Calculated properties

tetragonal (P42/nmc) HfO2 with Sr on 3.12% of the cation sites and compensating vacancies on 1.56% of the O sites (clamped to the polar phase's (111) plane at +2% biaxial strain, in its own lowest orientation, one quasi-random Hf31SrO63 cell) was studied in LDA (remark: the same calculation in r2SCAN+rVV10 missed its lab check; the tetragonal cell is distorted, and is tetragonal only on average), where its mean static permittivity (at fixed strain) equals 27.5, its static permittivity normal to the film (at fixed strain, with its fourfold axis at about 55° to the film's normal) equals 24.9, its lowest principal static permittivity (at fixed strain) equals 20.6, its middle principal static permittivity (at fixed strain) equals 26.8 and its highest principal static permittivity (at fixed strain) equals 35.3.
Within LDA, the polar Pca2₁ phase of Hf₀.₅Zr₀.₅O₂ with 12.5 cat.% Y and compensating vacancies on 3.12% of O sites (zero stress, one Hf₁₄Zr₁₄Y₄O₆₂ special quasirandom structure (SQS)) is found to have a mean static permittivity (at fixed strain) of 25.1, a static permittivity along the long axis a (at fixed strain) of 20.9, a static permittivity along b (at fixed strain) of 25.0 and a static permittivity along the polar axis c (at fixed strain) of 29.3.
Within LDA, ZrO₂ in the tetragonal P42/nmc phase with 6.25% silicon substitution on the cation sublattice (coherent with the (001) plane of the polar phase at -3% biaxial strain, in its own most stable orientation, one SQS supercell (Zr₃₀Si₂O₆₄)) (remark: the same calculation in r2SCAN+rVV10 missed its lab check; the tetragonal cell is distorted, and is tetragonal only on average) is found to have a mean static permittivity (at fixed strain) of 28.8, a static permittivity normal to the film (at fixed strain, with its fourfold axis along the film's normal) of 19.6, a lowest principal static permittivity (at fixed strain) of 19.3, a middle principal static permittivity (at fixed strain) of 30.2 and a highest principal static permittivity (at fixed strain) of 37.0.
the polar Pca2₁ phase of Hf₀.₅Zr₀.₅O₂ with 3.12 cat.% Mg and compensating vacancies on 1.56% of O sites ((111) film, εxx = εyy = +3%, single SQS cell (Zr₁₆Hf₁₅MgO₆₃)) was studied in PBEsol (remark: not checked against measurements), where its mean static permittivity (at fixed strain) equals 30.0, its static permittivity normal to the film (at fixed strain) equals 28.5, its mean optical permittivity equals 5.23, its static permittivity along the long axis a (at fixed strain) equals 23.0, its static permittivity along b (at fixed strain) equals 33.3 and its static permittivity along the polar axis c (at fixed strain) equals 33.9.
Within LDA, polar o-Hf₀.₅Zr₀.₅O₂ co-doped on the cation sublattice with Al (6.25%) and W (3.12%) (zero stress, one Zr₁₅Hf₁₄Al₂WO₆₄ special quasirandom structure (SQS)) is found to have a mean static permittivity (at fixed strain) of 23.6, a static permittivity along the long axis a (at fixed strain) of 19.8, a static permittivity along b (at fixed strain) of 25.9 and a static permittivity along the polar axis c (at fixed strain) of 25.1.
Within r2SCAN, Hf₀.₅Zr₀.₅O₂ in the tetragonal P42/nmc phase with 6.25% cerium substitution on the cation sublattice (coherent with the (111) plane of the polar phase at +2% biaxial strain, in its own most stable orientation, one SQS supercell (Hf₁₅Zr₁₅Ce₂O₆₄)) (remark: the same calculation in r2SCAN+rVV10 missed its lab check; the tetragonal cell is distorted, and is tetragonal only on average) is found to have a mean static permittivity (at fixed strain) of 30.1, a static permittivity normal to the film (at fixed strain, with its fourfold axis at about 55° to the film's normal) of 27.2, a lowest principal static permittivity (at fixed strain) of 19.9, a middle principal static permittivity (at fixed strain) of 31.7 and a highest principal static permittivity (at fixed strain) of 38.5.
Within PBEsol, monoclinic HfO₂, space group P21/c, with C substituted on 6.25% of the cation sublattice (zero stress, one Hf₃₀C₂O₆₄ special quasirandom structure (SQS)) is found to have a mean static permittivity (at fixed strain) of 17.1, a lowest principal static permittivity (at fixed strain) of 15.0, a middle principal static permittivity (at fixed strain) of 17.8 and a highest principal static permittivity (at fixed strain) of 18.5.
Within PBEsol, polar orthorhombic (Pca21) ZrO2 with Al on 12.5% of the cation sites, Ge on 6.25% of the cation sites and compensating vacancies on 3.12% of the O sites (stress-free, one quasi-random Zr26Al4Ge2O62 cell) (remark: the cell is held, and may deform if free) is found to have a mean static permittivity (at fixed strain) of 28.0, a static permittivity along the long axis a (at fixed strain) of 20.3, a static permittivity along b (at fixed strain) of 30.9 and a static permittivity along the polar axis c (at fixed strain) of 32.8.
Hf₀.₅Zr₀.₅O₂ in the tetragonal P42/nmc structure with Lu replacing 6.25% of the cations, charge-balanced by vacancies on 1.56% of the O sites (zero stress, one Hf₁₅Zr₁₅Lu₂O₆₃ special quasirandom structure (SQS)) was studied in r2SCAN (remark: the same calculation in r2SCAN+rVV10 missed its lab check), where its mean static permittivity (at fixed strain) equals 59.0, its lowest principal static permittivity (at fixed strain) equals 19.9, its middle principal static permittivity (at fixed strain) equals 65.7 and its highest principal static permittivity (at fixed strain) equals 91.2.
Within r2SCAN, Hf₀.₅Zr₀.₅O₂ in the polar orthorhombic Pca2_1 phase ((111) film, εxx = εyy = 0%, single SQS cell (Hf₁₆Zr₁₆O₆₄)) (remark: not checked against measurements) is found to have a mean static permittivity (at fixed strain) of 23.6, a static permittivity normal to the film (at fixed strain) of 23.7, a mean optical permittivity of 4.88, a static permittivity along the long axis a (at fixed strain) of 20.5, a static permittivity along b (at fixed strain) of 25.8 and a static permittivity along the polar axis c (at fixed strain) of 24.5.
CaZrO₃ (perovskite) (single-domain Pnma film, (110) epitaxy, isotropic in-plane strain -2%, pseudocubic b ≥ a, lattice vectors held fixed, 0 K) was studied in PBEsol (remark: not checked against measurements), where its mean static permittivity equals 33.3, its static permittivity normal to the film equals 31.1, its static permittivity along a equals 30.6, its static permittivity along b equals 30.6 and its static permittivity along c equals 38.5.
Within LDA, P21/c-phase ZrO₂ with an uncompensated oxygen-vacancy concentration of 3.12% of oxygen sites (in-plane lattice fixed to that of the (001)-oriented polar phase under -2% biaxial strain, own lowest-energy orientation, Zr₃₂O₆₂ supercell) (remark: not checked against measurements; the gap is narrow, which makes responses unsure) is found to have a mean static permittivity (at fixed strain) of 19.4, a static permittivity normal to the film (at fixed strain, with its long axis along the film's normal and its twofold axis in the film's plane) of 16.2, a mean optical permittivity of 6.21, a lowest principal static permittivity (at fixed strain) of 16.1, a middle principal static permittivity (at fixed strain) of 20.4 and a highest principal static permittivity (at fixed strain) of 21.7.
an anatase cell of 16 TiO₂ units with Be occupying 1 of the Ti sites and 1 of the interstitial sites (stress-free P1 cell, most stable atomic arrangement found, axes from the ideal anatase lattice (a ≤ b), evaluated for a single domain at 0 K with strain clamped) was studied in r2SCAN+rVV10 with PBEsol's Born charges and ε∞ (remark: this method missed its lab check; the cell is polar, so this may be a frozen ferroelectric's response), where its mean static permittivity equals 38.8, its static permittivity along a equals 38.8, its static permittivity along b equals 53.8 and its static permittivity along c equals 23.7.
a rutile TiO₂ supercell (8 formula units) with 1 Sn substituting for Ti (monodomain P1 film, (101) orientation, epitaxially clamped to SnO₂, axes of the rutile aristotype, constant-strain response at 0 K) was studied in PBEsol (remark: the same calculation in r2SCAN+rVV10 missed its lab check; for one orientation of the dopants; the cell is polar, so this may be a frozen ferroelectric's response; undoped rutile TiO2 comes out much too soft), where its mean static permittivity equals 78.6, its static permittivity normal to the film equals 104, its static permittivity along a equals 59.8, its static permittivity along b equals 56.2 and its static permittivity along c equals 120.
Within PBEsol, Al-doped monoclinic ZrO₂ (P21/c) with Al on 6.25% of cation sites and charge-compensating vacancies on 1.56% of O sites (coherent with the (001) plane of the polar phase at 0% biaxial strain, in its own most stable orientation, one SQS supercell (Zr₃₀Al₂O₆₃)) (remark: not checked against measurements) is found to have a mean static permittivity (at fixed strain) of 20.0, a static permittivity normal to the film (at fixed strain, with its long axis along the film's normal and its twofold axis in the film's plane) of 16.9, a mean optical permittivity of 5.19, a lowest principal static permittivity (at fixed strain) of 16.6, a middle principal static permittivity (at fixed strain) of 21.3 and a highest principal static permittivity (at fixed strain) of 22.2.
Within r2SCAN+rVV10, tetragonal (P42/nmc) ZrO2 with La on 12.5% of the cation sites, Si on 6.25% of the cation sites and compensating vacancies on 3.12% of the O sites (stress-free, one quasi-random Zr26La4Si2O62 cell) (remark: this method missed its lab check; the tetragonal cell is distorted, and is tetragonal only on average) is found to have a mean static permittivity (at fixed strain) of 27.5, a lowest principal static permittivity (at fixed strain) of 25.4, a middle principal static permittivity (at fixed strain) of 27.2 and a highest principal static permittivity (at fixed strain) of 29.9.
tetragonal (P42/nmc) HfO2 with Ti on 6.25% of the cation sites (clamped to the polar phase's (111) plane at +3% biaxial strain, in its own lowest orientation, one quasi-random Hf30Ti2O64 cell) was studied in LDA (remark: the same calculation in r2SCAN+rVV10 missed its lab check; the tetragonal cell is distorted, and is tetragonal only on average), where its mean static permittivity (at fixed strain) equals 49.7, its static permittivity normal to the film (at fixed strain, with its fourfold axis at about 55° to the film's normal) equals 26.5, its lowest principal static permittivity (at fixed strain) equals 19.8, its middle principal static permittivity (at fixed strain) equals 33.8 and its highest principal static permittivity (at fixed strain) equals 95.6.
polar orthorhombic (Pca21) HfO2 with Ce on 12.5% of the cation sites, with the dopants clustered on neighbouring sites (stress-free, Hf28Ce4O64 cell) was studied in PBEsol, where its mean static permittivity (at fixed strain) equals 25.2, its static permittivity along the long axis a (at fixed strain) equals 22.2, its static permittivity along b (at fixed strain) equals 27.2 and its static permittivity along the polar axis c (at fixed strain) equals 26.1.
Within r2SCAN+rVV10, the polar Pca2₁ phase of HfO₂ with 18.8 cat.% Ga and compensating vacancies on 4.69% of O sites (zero stress, one Hf₂₆Ga₆O₆₁ special quasirandom structure (SQS)) is found to have a mean static permittivity (at fixed strain) of 21.0, a static permittivity along the long axis a (at fixed strain) of 19.1, a static permittivity along b (at fixed strain) of 22.2 and a static permittivity along the polar axis c (at fixed strain) of 21.6.
ZrO₂ in the tetragonal P42/nmc phase with 6.25% cerium substitution on the cation sublattice (coherent with the (001) plane of the polar phase at -1% biaxial strain, in its own most stable orientation, one SQS supercell (Zr₃₀Ce₂O₆₄)) was studied in r2SCAN+rVV10 (remark: this method missed its lab check), where its mean static permittivity (at fixed strain) equals 43.3, its static permittivity normal to the film (at fixed strain, with its fourfold axis in the film's plane) equals 57.2, its lowest principal static permittivity (at fixed strain) equals 19.3, its middle principal static permittivity (at fixed strain) equals 53.4 and its highest principal static permittivity (at fixed strain) equals 57.2.
tetragonal (P42/nmc) HfO2 with Al on 6.25% of the cation sites and compensating vacancies on 1.56% of the O sites (clamped to the polar phase's (001) plane at -2% biaxial strain, in its own lowest orientation, one quasi-random Hf30Al2O63 cell) was studied in LDA (remark: the same calculation in r2SCAN+rVV10 missed its lab check; the tetragonal cell is distorted, and is tetragonal only on average), where its mean static permittivity (at fixed strain) equals 26.8, its static permittivity normal to the film (at fixed strain, with its fourfold axis along the film's normal) equals 21.3, its lowest principal static permittivity (at fixed strain) equals 20.2, its middle principal static permittivity (at fixed strain) equals 29.6 and its highest principal static permittivity (at fixed strain) equals 30.6.
HfO₂ in the tetragonal P42/nmc structure with La replacing 6.25% of the cations, charge-balanced by vacancies on 1.56% of the O sites (coherent with the (111) plane of the polar phase at -2% biaxial strain, in its own most stable orientation, one SQS supercell (Hf₃₀La₂O₆₃)) was studied in PBEsol (remark: the same calculation in r2SCAN+rVV10 missed its lab check; the tetragonal cell is distorted, and is tetragonal only on average), where its mean static permittivity (at fixed strain) equals 34.0, its static permittivity normal to the film (at fixed strain, with its fourfold axis at about 55° to the film's normal) equals 44.1, its lowest principal static permittivity (at fixed strain) equals 25.0, its middle principal static permittivity (at fixed strain) equals 27.1 and its highest principal static permittivity (at fixed strain) equals 50.0.
strontium and molybdenum co-doped tetragonal-phase ZrO₂ (P42/nmc), at 3.12% and 3.12% of cation sites, respectively (zero stress, one Zr₃₀SrMoO₆₄ special quasirandom structure (SQS)) was studied in r2SCAN (remark: the same calculation in r2SCAN+rVV10 missed its lab check), where its mean static permittivity (at fixed strain) equals 45.4, its lowest principal static permittivity (at fixed strain) equals 20.3, its middle principal static permittivity (at fixed strain) equals 53.6 and its highest principal static permittivity (at fixed strain) equals 62.2.
Within LDA, monoclinic (P21/c) HfO2 with Al on 12.5% of the cation sites and compensating vacancies on 3.12% of the O sites, with the dopants filling adjacent cation planes in turn, normal to the polar phase's c axis (stress-free, Hf28Al4O62 cell) is found to have a mean static permittivity (at fixed strain) of 17.0, a lowest principal static permittivity (at fixed strain) of 14.5, a middle principal static permittivity (at fixed strain) of 17.0 and a highest principal static permittivity (at fixed strain) of 19.5.
Within PBEsol, monoclinic (P21/c) ZrO2 with Ti on 6.25% of the cation sites (clamped to the polar phase's (111) plane at 0% biaxial strain, in its own lowest orientation, one quasi-random Zr30Ti2O64 cell) (remark: not checked against measurements; the monoclinic phase is strongly distorted) is found to have a mean static permittivity (at fixed strain) of 27.4, a static permittivity normal to the film (at fixed strain, with its long axis at about 55° to the film's normal, its twofold axis at about 55° to the film's normal and the normal within its acute angle) of 23.8, a mean optical permittivity of 5.39, a lowest principal static permittivity (at fixed strain) of 18.7, a middle principal static permittivity (at fixed strain) of 26.6 and a highest principal static permittivity (at fixed strain) of 37.1.
the polar Pca2₁ phase of HfO₂ with 18.8 cat.% Nd and compensating vacancies on 4.69% of O sites (zero stress, one Hf₂₆Nd₆O₆₁ special quasirandom structure (SQS)) was studied in r2SCAN+rVV10 (remark: the polar phase is strongly distorted), where its mean static permittivity (at fixed strain) equals 22.9, its static permittivity along the long axis a (at fixed strain) equals 21.5, its static permittivity along b (at fixed strain) equals 23.4 and its static permittivity along the polar axis c (at fixed strain) equals 23.6.
monoclinic HfO₂, space group P21/c, with Si substituted on 6.25% of the cation sublattice (coherent with the (001) plane of the polar phase at +2% biaxial strain, in its own most stable orientation, one SQS supercell (Hf₃₀Si₂O₆₄)) was studied in PBEsol (remark: not checked against measurements), where its mean static permittivity (at fixed strain) equals 18.0, its static permittivity normal to the film (at fixed strain, with its long axis in the film's plane and its twofold axis in the film's plane) equals 20.1, its mean optical permittivity equals 4.85, its lowest principal static permittivity (at fixed strain) equals 15.6, its middle principal static permittivity (at fixed strain) equals 18.0 and its highest principal static permittivity (at fixed strain) equals 20.3.
Within PBEsol, tetragonal (P42/nmc) HfO2 with Nd on 6.25% of the cation sites and compensating vacancies on 1.56% of the O sites (clamped to the polar phase's (111) plane at +2% biaxial strain, in its own lowest orientation, one quasi-random Hf30Nd2O63 cell) (remark: the same calculation in r2SCAN+rVV10 missed its lab check; the tetragonal cell is distorted, and is tetragonal only on average) is found to have a mean static permittivity (at fixed strain) of 30.8, a static permittivity normal to the film (at fixed strain, with its fourfold axis at about 55° to the film's normal) of 25.0, a lowest principal static permittivity (at fixed strain) of 23.4, a middle principal static permittivity (at fixed strain) of 28.4 and a highest principal static permittivity (at fixed strain) of 40.5.
rutile TiO2 with 1 Mg for Ti and 2 F for O in 8 formula units (lowest arrangement found, stress-free, space group C2/m, the ideal rutile cell's axes a ≤ b, single domain at 0 K and fixed strain) was studied in PBEsol (remark: the same calculation in r2SCAN+rVV10 missed its lab check; a very soft mode makes the permittivity uncertain along one axis; functionals disagree over twofold along one direction; undoped rutile TiO2 comes out much too soft), where its mean static permittivity equals 222, its static permittivity along a equals 275, its static permittivity along b equals 275 and its static permittivity along c equals 117.
ZrO₂ in the tetragonal P42/nmc structure with Ca replacing 3.12% of the cations, charge-balanced by vacancies on 1.56% of the O sites (coherent with the (001) plane of the polar phase at -2% biaxial strain, in its own most stable orientation, one SQS supercell (Zr₃₁CaO₆₃)) was studied in r2SCAN+rVV10 (remark: this method missed its lab check), where its mean static permittivity (at fixed strain) equals 37.1, its static permittivity normal to the film (at fixed strain, with its fourfold axis in the film's plane) equals 49.5, its lowest principal static permittivity (at fixed strain) equals 19.6, its middle principal static permittivity (at fixed strain) equals 41.8 and its highest principal static permittivity (at fixed strain) equals 50.0.
Within r2SCAN+rVV10, La,F-codoped polar orthorhombic Hf₀.₅Zr₀.₅O₂ (Pca2₁) with La on 6.25% of cation sites and F on 3.12% of anion sites (zero stress, one Hf₁₅Zr₁₅La₂O₆₂F₂ special quasirandom structure (SQS)) is found to have a mean static permittivity (at fixed strain) of 23.6, a static permittivity along the long axis a (at fixed strain) of 20.2, a static permittivity along b (at fixed strain) of 25.2 and a static permittivity along the polar axis c (at fixed strain) of 25.3.
P21/c-phase Hf₀.₅Zr₀.₅O₂ with an uncompensated oxygen-vacancy concentration of 1.56% of oxygen sites (coherent with the (001) plane of the polar phase at -2% biaxial strain, in its own most stable orientation, one SQS supercell (Hf₁₆Zr₁₆O₆₃)) was studied in r2SCAN+rVV10 (remark: not checked against measurements), where its mean static permittivity (at fixed strain) equals 17.7, its static permittivity normal to the film (at fixed strain, with its long axis along the film's normal and its twofold axis in the film's plane) equals 15.1, its mean optical permittivity equals 4.94, its lowest principal static permittivity (at fixed strain) equals 14.7, its middle principal static permittivity (at fixed strain) equals 18.6 and its highest principal static permittivity (at fixed strain) equals 19.8.